DFT results

Ba3Al2Sn2 [Immm] by DFT-r2SCAN -> formation enthalpy -0.64 eV/atom
TlCuFeS2 [Cc] by DFT-r2SCAN -> formation enthalpy -0.39 eV/atom
NaLi2NbO4 [Pnma] by DFT-HSE06 -> magnetic moment per atom 0.00 μB/atom
K2TlReO6 [Fm-3m] by DFT-r2SCAN -> magnetic moment per atom 0.00 μB/atom
CsCdAsS3 [Ama2] by DFT-r2SCAN -> density ρ 3.96 g/cm3, ΔE vs. competing phases 44 meV atom⁻¹
BiSbTe3 [R3m] by rev-vdW-DF2 -> formation enthalpy -0.16 eV/atom
CaPt(CN)2 [Imma] by DFT-PBE -> cell volume per atom 16.9 Å3/atom
TmTa2Ru4Ga [P4/mmm] by DFT-r2SCAN -> formation enthalpy -0.53 eV/atom
NaPF6 [Fm-3m] by r²SCAN0 -> magnetic moment per atom 0.00 μB/atom
calcium magnesium tungstate (Ca2MgWO6) [I4/m] by DFT-HSE06 -> formation enthalpy -2.77 eV/atom
TaHS2 [P63/mmc] by r²SCAN+D3 -> density ρ 6.77 g/cm3, ΔE vs. competing phases -104 meV atom⁻¹
Cs2PbHgF6 [R-3] by r²SCAN+rVV10 -> theoretical band gap 2.55 eV
Na3Ni2CoO6 [C2/m] by r²SCAN+U (remark: the magnetic order is undecided) -> magnetic moment per atom 0.00 μB/atom
thallium(I) orthovanadate (Tl3VO4) [I-42m] by r²SCAN+rVV10 -> formation enthalpy -1.59 eV/atom
CoRh8 [I4/mmm] by DFT-r2SCAN -> formation enthalpy 0.03 eV/atom
chromium vanadate (CrVO4) [I41md] by PBE+U -> formation enthalpy -2.30 eV/atom